Computed values

With r2SCAN, we obtain for Ca4Al6CrO16 (I-4) a shear modulus of elasticity of 33 GPa and an E-modulus of 86 GPa.